Calculated properties

rev-vdW-DF2 run on solid Fe(C10H14O2)(CO)3 (C10H14O2 has SMILES CCCC(=O)OC1=CC=CCC1), molecular crystal, space group P21/c, 4 formula units per primitive cell (remark: this method missed its lab check on differences between like compounds; probably too high, as the crystal has no thermal expansion or disorder) finished: sublimation entropy at 298 K and 1 bar = 230 J/(mol K)
rev-vdW-DF2 run on sublimation Cu2(C6H6F9O3P)4(O2CCF3)2(s) → Cu2(C6H6F9O3P)4(O2CCF3)2(g) (C6H6F9O3P has SMILES FC(F)(F)COP(OCC(F)(F)F)OCC(F)(F)F), molecular crystal, space group P21/c, 2 formula units per primitive cell, an ordered model of a disordered crystal (remark: this method missed its lab check on differences between like compounds; probably too high, as the crystal has no thermal expansion or disorder; a very soft mode may overstate the entropy and pressure) finished: sublimation entropy at 298 K and 1 bar = 397 J/(mol K)
rev-vdW-DF2 run on the sublimation 1/2 Ga2(C7H17N2O)2(Me)4(s) → GaC9H23N2O(g) (C7H17N2O has SMILES CN(C)CC([O-])CN(C)C), molecular crystal, space group P-1, 1 formula unit per primitive cell, hypothetical packing copied from the In analogue, an ordered model of a disordered crystal (remark: this method missed its lab check on differences between like compounds; probably too high, as the crystal has no thermal expansion or disorder) finished: sublimation entropy at 298 K and 1 bar = 231 J/(mol K)
rev-vdW-DF2 run on solid Fe(C11H11ClSi) (C11H11ClSi has SMILES C[Si](Cl)(c1ccc[cH-]1)c1ccc[cH-]1), molecular crystal, space group Cc, 2 formula units per primitive cell (remark: this method missed its lab check on differences between like compounds; probably too high, as the crystal has no thermal expansion or disorder) finished: sublimation entropy at 298 K and 1 bar = 193 J/(mol K)